* B2 MnPd [Pm-3m]: GGA-PBEsol (remark: not the ground state) net magnetization 2.18 μB per atom
* Eu₂AlSi [C2/c]: PBE+U net magnetization 3.51 μB per atom